Simulation summary

Crystal	Space group	Functional	Calculated band gap [eV]
La2Zr2Se7	Fd-3m	DFT (r2SCAN)	1.30
Al₅Co₂Ni₂Pt	P4/mmm, No. 123	DFT (PBEsol)	0.00